{"compound": "S in place of one Al atom in the top plane of the Al-terminated Al3Ti(110) surface", "method": "r2SCAN+rVV10 on rescaled rev-vdW-DF2 geometries", "remark": "the same calculation in rev-vdW-DF2 missed its lab check on pure metals", "substitution energy of S for Al (S referenced to gas-phase H2S minus H2, Al to solid Al) [eV]": -1.09}
{"compound": "the reaction CF3CO* → CF3* + CO* on Rh(111) precovered with 4.0 I per nm²", "system": "1.01 nm² cell", "method": "harmonic transition-state theory on optB88-vdW//rev-vdW-DF2", "remark": "the same calculation in rev-vdW-DF2 missed its lab check on clean surfaces' barriers", "log10 k_fwd (s⁻¹) at 200 °C": -1.6, "log10 k_fwd (s⁻¹) at 300 °C": 1.0, "log10 k_fwd (s⁻¹) at 400 °C": 2.9, "log₁₀(k_−1/s⁻¹), reverse step, per site with θ = 1 for each reacting adsorbate, T = 300 °C": -8.1}
{"compound": "interstitial O in amorphous InGaZnO4 of low density (5.24 g/cm³)", "system": "charge 0, as a peroxide ion, with O bonded to Ga at 1.94 Å, Ga at 1.97 Å, and O bonded to Zn at 1.97 Å, In at 2.34 Å", "method": "r²SCAN", "remark": "a learned potential made the glass", "bond length d(O-O) [Å]": 1.490, "wavenumber of the highest harmonic normal mode of the defect in a frozen host [cm⁻¹]": 836, "mean QTAIM charge of those O atoms [e]": -0.71}
{"compound": "hafnon (HfSiO4)", "system": "indium diffusing interstitially, path: the lowest for long-range travel along one line, charge +3", "method": "r²SCAN", "remark": "a rival form or path lies close; not checked against measurements", "migration volume ΔVm = ∂Em/∂P [Å³]": -0.3, "slope of migration energy vs. tensile biaxial strain in the (001) plane [meV/%]": -244, "strain derivative of the migration barrier for uniaxial stress along [100] (tensile strain positive) [meV/%]": -116}
{"compound": "gas-phase electron-impact dissociative ionization e + Co(CO)(NO)(OH2) → Co(CO)(NO)⁺ + H2O + 2e", "method": "ωB97M-V//ωB97X-D3(BJ)", "remark": "not checked against measurements; unsure, as CCSD(T) disagrees; spin-contaminated", "0 K thermochemical threshold energy [eV]": 7.94}
{"compound": "gas-phase dissociative ionization e⁻ + BH2(iPr) → BH(iPr) + H⁺ + 2 e⁻", "method": "r2SCAN-D4//ωB97X-D3(BJ)", "remark": "not checked against measurements", "0 K thermochemical threshold energy [eV]": 17.84}
{"compound": "reaction Me-amd* → CH3NC(CH3)NCH2* + H* on Ru(0001)", "system": "Me-amd: N,N'-dimethylacetamidinate", "method": "RPBE//rev-vdW-DF2", "remark": "not checked against measurements", "ΔEr (each adsorbed species calculated separately) [eV]": -0.32}
{"compound": "In-Ga-Zn oxide (amorphous, 10:1:1 metal atomic ratio)", "system": "H atom (neighbours In at 1.87 Å (which has 5 O), In at 2.14 Å (4 O); nearest O at 2.56 and 2.77 Å) at an O vacancy holding one H (charge 0; as H on metal; the missing O was bonded to 3 In; nearest metals In at 2.1 Å, In at 2.1 Å, In at 3.1 Å, In at 3.7 Å and Ga at 3.7 Å)", "method": "LAK on r2SCAN geometries", "remark": "not checked against measurements; a learned potential made the glass; it may ionize in a larger cell; this form is never the stable one in HSE06", "isotropic ¹H HFCC [MHz]": 10.5, "smallest-magnitude eigenvalue of the ¹H hyperfine matrix [MHz]": 9.8, "second-strongest principal hyperfine coupling to the hydrogen-1 nucleus [MHz]": 10.1, "¹H HFCC (largest-magnitude principal component) [MHz]": 11.6}
{"compound": "In-Ga-Zn oxide (amorphous, 5:1:6 metal atomic ratio)", "system": "Zn atom (bonded to 4 O; 3.55 Å from the defect) at interstitial H (charge -1; as a hydroxyl; nearest metals Zn at 2.4 Å, Zn at 2.5 Å, In at 2.6 Å, In at 2.6 Å and In at 3.1 Å)", "method": "HSE06 on r2SCAN geometries", "remark": "such values missed their lab check; a learned potential made the glass; it may ionize in a larger cell; metals trap two of the electrons, and in HSE06 such forms are almost never as stable as charge +1; includes a lasting rearrangement of the glass", "nuclear quadrupole coupling constant C_Q of ⁶⁷Zn [MHz]": -21.5}
{"compound": "CaF2", "space_group": "#225", "system": "calcium–fluorine divacancy (Vac_Ca–Vac_F), minimum-energy configuration at every charge state", "method": "DD-r2SCAN", "remark": "the supercell may bias an open shell's anisotropy; not checked against measurements", "lowest principal elastic dipole moment at charge 0 (positive sign: defect expands the lattice) [eV]": 0.5, "middle principal value of the elastic dipole tensor Pij at q = 0 (positive = expands the crystal) [eV]": 4.4, "largest principal value of the elastic dipole tensor in charge state 0 (positive for lattice expansion) [eV]": 5.4}
{"compound": "surface reaction H2O* + Br* ⟶ HBr* + OH* on the W(110) slab", "method": "r2SCAN+rVV10//rev-vdW-DF2", "remark": "not checked against measurements", "ΔEr (each adsorbed species calculated separately) [eV]": 1.27}
{"compound": "wurtzite CdSe", "system": "copper interstitial (Cu_i)", "method": "HSE06 + a hydrogenic model with r2SCAN's band mass", "remark": "a lower state may be missing; spin-orbit coupling matters here, and is left out; less sure for a partly filled d or f shell; this method missed its lab check", "(0/+) thermodynamic transition level above the valence band edge [eV]": 1.57, "(0/+) thermodynamic transition level below the conduction band edge [eV]": 0.02}
{"compound": "In-Ga-Zn oxide (amorphous, 2:3:1 metal atomic ratio)", "system": "O atom (bonded to 1 In and 2 Ga; 2.62 Å from the defect) at interstitial H (charge -1; as H on metal; nearest metals Ga at 1.6 Å, Zn at 1.7 Å, Ga at 2.5 Å, Ga at 3.0 Å and In at 3.0 Å)", "method": "HSE06 on r2SCAN geometries", "remark": "such values missed their lab check; a learned potential made the glass; usually not the lowest form at this charge; includes a lasting rearrangement of the glass", "oxygen-17 quadrupolar coupling C_Q [MHz]": 3.79}
{"compound": "SiH2N(CH3)2* → N(CH3)2* + SiH2* on Co/Si-terminated CoSi(100)", "method": "harmonic transition-state theory on RPBE//rev-vdW-DF2", "remark": "further bonds break past the saddle", "log10 k_fwd (s⁻¹) at 200 °C": 2.7, "log10 k_fwd (s⁻¹) at 300 °C": 4.8, "log10 k_fwd (s⁻¹) at 400 °C": 6.3, "log₁₀(k_−1/s⁻¹), reverse step, per site with θ = 1 for each reacting adsorbate, T = 300 °C": 5.7}
{"compound": "aqueous cleavage of the Si-C bond of Si(OH)3-C≡CH (a cluster model of a low-k film, as made or after a plasma) by HF2⁻", "system": "3 extra explicit H2O, [etchant] = 1 M, associative pathway", "method": "PBE0-D3(BJ)/SMD//B3LYP-D4", "remark": "this method missed its lab check; B3LYP-D4 and ωB97M-V disagree, so the saddle may be misplaced", "maximum Gibbs energy rise from the reactants or any minimum to a later transition state at 25 °C [kJ mol⁻¹]": 60.0, "common logarithm of the transition-state theory (TST) rate per bond per second in 1 molar etchant at 25 °C": 2.3}
{"compound": "the aqueous cleavage of the Si-N bond of Si(NH2)2F-NHSiH3 (a cluster model of silicon nitride) by F⁻", "system": "2 further explicit waters, etchant at 1 mol/L, associative path", "method": "DLPNO-CCSD(T)/CBS//B3LYP-D4 plus ωB97M-V/SMD solvation", "remark": "this method missed its lab check; ωB97M-V's Si-N barriers are far below those from measured etch rates", "Δ‡G at 25 °C (greatest increase from the reactants or any preceding local minimum, counting those off the path) [kJ mol⁻¹]": 81.8, "common logarithm of the transition-state theory (TST) rate per bond per second in 1 molar etchant at 25 °C": -1.5}
{"compound": "reaction of adsorbed AlH(CH3)2 with adsorbed TiI4 to give adsorbed AlH(CH3)2I and adsorbed TiI3 on Al-terminated γ-TiAl(110)", "method": "harmonic transition-state theory on optB88-vdW//rev-vdW-DF2", "remark": "the same calculation in rev-vdW-DF2 missed its lab check on barriers; an adsorbate has partly split; close to its periodic image, so may depend on the cell's size; only an estimate, as no saddle converged", "log₁₀(k_−1/s⁻¹), reverse step, per site with θ = 1 for each reacting adsorbate, T = 300 °C": 2.5}
{"compound": "Ca-doped wurtzite Al0.75Sc0.25N with 18.8% cation substitution and compensating N vacancies on 6.25% of N sites", "system": "fully relaxed, single Al27Sc12Ca9N45 SQS", "method": "r²SCAN", "remark": "the same calculation in HSE06 missed its lab check", "computed E_gap (counting any defect levels) [eV]": 1.63}
{"compound": "aqueous cleavage of the Si-Si bond of SiF-Si across the dimer of a nine-atom cage cut from Si(100) and capped with H (a cluster model of silicon) by F⁻", "system": "3 extra explicit H2O, [etchant] = 1 M, associative pathway", "method": "PBE0-D3(BJ)/SMD//B3LYP-D4", "remark": "this method missed its lab check; no saddle was found, so a constrained structure stands in for it", "Gibbs free energy of TS2 (Si–Si bond cleavage) relative to the separated reactants at 25 °C [kJ mol⁻¹]": 42.9, "G(TS3, Si-O forming) − G(separated reactants) at 25 °C [kJ mol⁻¹]": 43.7}
{"compound": "baddeleyite-type HfO2", "system": "indium substitutional on hafnium (In_Hf)", "method": "HSE", "remark": "not checked against measurements", "minimum stable charge state [e]": -1}
{"compound": "Ga-substituted polar orthorhombic Hf0.5Zr0.5O2 with Ga on 6.25% of cation sites and 1.56% of the O sites vacant to compensate it", "system": "(001) film, -3% biaxial strain, Hf15Zr15Ga2O63 SQS cell, single domain, axis 1 = long axis, axis 3 ∥ P (fluorite reference)", "method": "r²SCAN", "remark": "not checked against measurements; functionals disagree widely", "clamped-film piezoelectric coefficient d33,f along the film normal [pm/V]": 0.26}
{"compound": "gaseous Al(iPr-guan)2H", "system": "from the crystal with space group P21/c, 4 formula units per primitive cell", "method": "rev-vdW-DF2", "molecular dipole moment [D]": 2.99, "mean Al–N bond distance [Å]": 1.997}
{"compound": "amorphous In-Ga-Zn oxide (In:Ga:Zn = 2:2:1)", "system": "Ga atom (bonded to 4 O; 3.28 Å from the defect) at interstitial H (charge -1; as H on metal; nearest metals Ga at 1.8 Å, Zn at 1.9 Å, In at 2.0 Å, Ga at 3.3 Å and Zn at 3.7 Å)", "method": "r²SCAN", "remark": "such values missed their lab check; a learned potential made the glass; usually not the lowest form at this charge", "⁷¹Ga C_Q [MHz]": -11.5, "asymmetry ηQ of the quadrupole coupling tensor": 0.44}
{"compound": "an isolated pair of neutral Xe and Ta atoms", "system": "lowest electronic state found, classical scattering by the repulsive part of the potential, by centre-of-mass energy", "method": "scalar-relativistic MP2", "remark": "not checked against measurements", "elastic momentum-transfer cross section Qm at 100 eV [Å²]": 5.97, "elastic momentum-transfer cross section Qm at 300 eV [Å²]": 3.78, "elastic momentum-transfer cross section Qm at 1000 eV [Å²]": 2.13}
{"compound": "anatase-phase TiO2/GeO2 superlattice with (001) interfaces", "system": "1 cation layers alternating with 1, no applied stress, I-4m2 space group", "method": "LDA", "remark": "not checked against measurements", "computed E_gap [eV]": 2.51}
{"compound": "amorphous Si3N4 with 4.3 NH2 and 4.3 NH per nm²", "system": "reaction [C4H11O3Si]* + Ru(tmm)(CO)3 → [C4H11O3Si]Ru(tmm)(CO)2* + CO (Ru(tmm)(CO)3 = tricarbonyl(trimethylenemethane)ruthenium) at a full inhibitor layer of butyltrihydroxysilane (bound by Si(nBu)(OH)3 + NH2* → SiC4H11O3* + NH3; 3.4 per nm²), 1.16 nm² cell, gas at 10 Pa", "method": "transition-state theory on HSE06-D3(BJ)//r2SCAN+rVV10", "remark": "not checked against measurements; its edge-sharing tetrahedra may be unusually reactive; one patch of a glass that a learned potential made; the slab has a lower form; with estimated vibrations", "lg(r_net / s⁻¹) per site, competing pathways excluded, T = 150 °C": -21.5, "lg(r_net / s⁻¹) per site, competing pathways excluded, T = 250 °C": -17.5, "lg(r_net / s⁻¹) per site, competing pathways excluded, T = 350 °C": -14.7}
{"compound": "the aqueous cleavage of the Si-O bond of SiF-O at a corner of the cage Si4O6, whose other corners bear H (a cluster model of SiO2) by water", "system": "3 further explicit waters, in pure water, associative path", "method": "LC-ωPBE-D3(BJ)/SMD//B3LYP-D4", "remark": "this method missed its lab check; the change with temperature is unreliable", "log₁₀(k_TST/s⁻¹) per bond (pure H₂O, 80 °C)": 6.9, "log₁₀(k_TST/s⁻¹) per bond (pure H₂O, 160 °C)": 6.6}
{"compound": "4H polytype of SiC (P6₃mc) with bismuth substituted for 6.25% of its carbon atoms (3.0×10²¹ dopants per cm³)", "system": "charge-neutral periodic doping, hexagonal site bonded to 4 silicon atoms, cell fixed to the undoped r2SCAN lattice, dopant site symmetry 3m, no spin-orbit interaction", "method": "TASK on r2SCAN geometries", "remark": "not checked against measurements; another form is close in energy, and other methods may prefer it; the valence band edge is ill-defined", "computed mean energy of the second-lowest minority-spin impurity band in the gap (above the valence band edge) [eV]": 1.39, "computed bottom of the second-lowest minority-spin impurity band in the gap (above the valence band edge) [eV]": 0.52, "computed top of the second-lowest minority-spin impurity band in the gap (above the valence band edge) [eV]": 2.52, "filling of the second-lowest minority-spin impurity band in the gap [%]": 96, "share on Bi of the second-lowest minority-spin impurity band in the gap [%]": 33, "share of the second-lowest minority-spin intragap impurity band carried by the host atoms adjacent to the Bi dopant [%]": 23}
{"compound": "ZrBr", "space_group": "#166", "method": "r2SCAN + Boltzmann transport with electron-phonon scattering", "remark": "this method missed its lab check on Hall coefficients for a constant mean free path; without dispersion, so weakly bound layers or chains may lie too far apart; its Fermi surface is small, so slight doping could change this greatly; it has a gap, or nearly one, in some functional, so may be no metal; so anisotropic that a polycrystal's value can lie far from the mean; numerically unsure, as it hardly conducts in one direction; may not be converged", "295 K ordinary Hall coeff. (low field, B along a, − for electrons, + for holes) [×10⁻¹⁰ m³/C]": 285, "RH (ordinary, B → 0, B ∥ c, T = 295 K, negative if electron-like) [×10⁻¹⁰ m³/C]": 598, "direction-averaged ordinary low-field Hall coefficient RH at 295 K (negative for electrons) [×10⁻¹⁰ m³/C]": 389}
{"compound": "polar o-phase ZrO2 with Ge on 6.25% of cation sites, the dopants occupying neighbouring cation planes one after another, perpendicular to the Pca2_1 c axis", "system": "zero external stress, Zr30Ge2O64 periodic cell, one domain, index 1 for the long axis and 3 for the polar axis, pointing along P relative to fluorite", "method": "GGA-PBEsol", "remark": "not checked against measurements", "piezoelectric constant e33 [C m⁻²]": -1.64, "piezoelectric constant e31 [C m⁻²]": -2.07, "piezoelectric constant e32 [C m⁻²]": -2.16, "piezoelectric constant e15 [C m⁻²]": -0.52, "piezoelectric constant e24 [C m⁻²]": 0.98}
{"compound": "Si2N2O", "space_group": "#36", "system": "defect pair of an aluminum substitutional on silicon and a hydrogen interstitial (Al_Si–H_i), charge -1, spin 1/2, about C1 symmetry, nucleus: Si with 1 O at 1.64 Å and 3 N at 1.68 to 1.74 Å, 3.1 Å from the atom with the most spin", "method": "PBEsol on HSE06 geometries", "remark": "this charge is never the stable one", "local spin population from Voronoi analysis [electrons]": 0.002}
{"compound": "fluorinated α-Al2O3(1-102), with 8.2 terminal F and 8.2 bridging F per nm²", "system": "recoil ejection of F from the surface, fluorine at a depth of 0.01 Å from the slab's highest atom, attached through 1 F–Al bond, recoiling perpendicularly outward, 0 K, 1.22 nm² cell", "method": "r2SCAN molecular dynamics", "remark": "not checked against measurements", "recoil energy at the ejection threshold [eV]": 8.31, "minimum recoil energy for ejection over the removal energy at frozen geometry": 1.19}